* p(2×2) asymmetric-dimer reconstruction of clean Si(100), N atom (in C4H10N; bonded to 2 C, and to Si of the surface) of reacted SiH2(NEt2)2 (split into C4H12NSi (on Si) and C4H10N (on Si)), at a coverage of 0.42/nm²: HSE06 ΔSCF on r2SCAN+rVV10 geometries (remark: not checked against measurements; other products may be lower) N 1s core-level shift (CLS) vs. N bonded to 2 C and Si in gas-phase BDEAS -0.76 eV
* zincblende BN, Mg substituting for B neighboring the N vacancy (Mg_B–V_N), charge -2, atom: N with 3 B at 1.49 to 1.51 Å and 1 Mg at 1.90 Å, 1.9 Å from the defect: PBEsol ΔSCF on r2SCAN geometries (remark: such values missed their lab check; the ground state's spin is unsure) N 1s core-level shift (CLS) referenced to the ideal bulk crystal -2.69 eV
* hydroxylated monoclinic HfO2(-111), with 2.3 terminal OH and 2.3 bridging OH per nm², N atom (bonded to 2 C and Sn; N-C 1.44 to 1.45 Å, N-Sn 2.08 Å) of intact adsorbed Sn(NMe2)4, coverage 0.76 per nm²: HSE06 ΔSCF on r2SCAN+rVV10 geometries (remark: not checked against measurements; at best metastable, as a reacted form is lower) N 1s core-level shift relative to N bonded to 2 C and Sn in gas-phase Sn(NMe2)4 -1.06 eV
* GaP, N substituting for P neighboring a H interstitial (N_P–H_i), charge +1, atom: N with 1 H at 1.03 Å and 3 Ga at 2.06 Å, part of the defect: PBEsol ΔSCF on r2SCAN geometries (remark: such values missed their lab check; one k-point can split like atoms by about 0.3 eV) N 1s core-level shift with respect to N_P in the 0 charge state 0.78 eV
* a-Al2O3 between two TaN(001) contacts (4.8 extra O/nm²), N atom (bonded to 5 Ta at 2.10 to 2.20 Å; 3.0 Å from the defect's centre; in the electrode's outer plane) at C on O's site (2.1 Å into the amorphous Al2O3 from the electrode's outer plane) in a stack: PBEsol ΔSCF on r2SCAN geometries (remark: atoms' shifts narrowly missed their lab check; one small model of the interface; the stack has a lower, rebuilt form) defect-induced shift in the N 1s binding energy of the same atom -0.38 eV, initial-state component of the N 1s CLS vs. the same atom in the defect-free cell -0.37 eV, final-state relaxation contribution to the N 1s BE shift vs. the same atom with no defect -0.01 eV
* AlN, Sc substituting for Al neighboring interstitial N (Sc_Al–N_i), charge -1, atom: N with 1 N at 1.49 Å, 2 Al at 1.76 to 1.88 Å and 1 Sc at 2.05 Å, part of the defect: PBEsol ΔSCF on r2SCAN geometries (remark: such values missed their lab check) N 1s core-level shift (CLS) referenced to the ideal bulk crystal -0.67 eV
* am-Al2O3 with a surface OH concentration of 7.2 per nm², N atom (in C16H41N4Ta; bonded to C and Ta) of reacted Ta(NtBu)(NEt2)3 (turned into C16H41N4Ta (with H2 from the slab, on O)), at a coverage of 0.45/nm²: PBEsol ΔSCF on r2SCAN+rVV10 geometries (remark: not checked against measurements; one small patch, and a learned potential made the glass; the surface is metastable, as it has a lower form; other products may be lower) core-level N 1s binding-energy shift (relative to N bonded to C and Ta in gaseous Ta(NtBu)(NEt2)3) -0.04 eV
* Al0.25Ga0.75N capped with Si3N4 on its polar surfaces, N atom (bonded to 4 Si at 1.73 to 1.93 Å; 5.0 Å from the defect's centre; 5.5 Å into the amorphous Si3N4 from the interface at the metal face (0001) of Al0.25Ga0.75N) at an N vacancy (charge +3; 3.7 Å into the amorphous Si3N4 from the interface at the N face (000-1) of Al0.25Ga0.75N) in a stack: PBEsol ΔSCF on HSE06 geometries (remark: atoms' shifts narrowly missed their lab check; one small model of the interface; includes a wider rearrangement of the stack; atoms move off their sites; a bond of the stack has broken; includes this model's interface dipole) N 1s core-level shift relative to the mean binding energy inside defect-free Al0.25Ga0.75N 2.73 eV, initial-state part of ΔEB(N 1s) w.r.t. the mean EB of interior sites in Al0.25Ga0.75N with the defect absent 2.22 eV, final-state contribution to the N 1s binding-energy shift relative to the mean line inside defect-free Al0.25Ga0.75N 0.51 eV
* InP, Mg substituting for In neighboring N substituting for P (Mg_In–N_P), charge -1, atom: N with 1 Mg at 2.10 Å and 3 In at 2.23 Å, part of the defect: PBEsol ΔSCF on r2SCAN geometries (remark: such values missed their lab check; one k-point can split like atoms by about 0.3 eV) N 1s core-level shift with respect to N_P in the 0 charge state -0.54 eV
* GaN capped with SiO2 on its polar surfaces, N atom (bonded to 4 Ga at 1.93 to 1.95 Å; 3.1 Å from the defect's centre; 1.4 Å into the GaN from the interface at the Ga face (0001) of GaN) at an N vacancy (charge +1; 3.9 Å into the GaN from the interface at the Ga face (0001) of GaN) in a stack: HSE06 ΔSCF (remark: atoms' shifts narrowly missed their lab check; one small model of the interface) defect-induced shift in the N 1s binding energy of the same atom 0.40 eV
* (0001)-oriented hexagonal La2O3 with a hydroxylated surface carrying 10.0 OH sites per nm², N atom (in C4H12N2Ti; bonded to 2 C and Ti; accepting an H bond from O; one of 2 alike) of the adsorbed product of the step O-H* + O-Ti(NMe2)3* → (O)2Ti(NMe2)2* + HNMe2 (earlier: Ti(NMe2)4 binds at O-H and loses NMe2 as HNMe2), at a coverage of 0.83/nm²: r2SCAN ΔSCF on r2SCAN+rVV10 geometries (remark: not checked against measurements; one of several forms of this termination; the surface is metastable, as it has a lower form; the product may have lower forms; a little less sure, as it converged slowly) N 1s BE shift (ref. N bonded to 2 C and Ti in TDMAT gas) -1.27 eV, final-state (screening) part of the N 1s shift (relative to N bonded to 2 C and Ti in gaseous Ti(NMe2)4) -0.68 eV
* beta-Si3N4 in P63/m, Mg on Si's site next to Mg on Si's site, charge -2, atom: N with 1 N at 1.58 Å, 1 Si at 1.76 Å and 2 Mg at 2.03 to 2.04 Å, 2.0 Å from the defect: PBEsol ΔSCF on r2SCAN geometries (remark: such values missed their lab check) N 1s XPS chemical shift vs. the equivalent site in the defect-free crystal -0.29 eV, N 1s XPS chemical shift vs. the mean of all nitrogen sites in the defect-free crystal -0.58 eV